Crystal  Symmetry  Method  V_zz at the Ca nucleus [×10²¹ V/m²]  η_Q(Ca)  Modulus of the calcium nuclear quadrupole coupling e²Qq/h [MHz]  max. NQR freq. (Ca) [MHz]
Au2CaF12  C2, #5  r2SCAN+rVV10  -0.89  0.50  0.881  0.184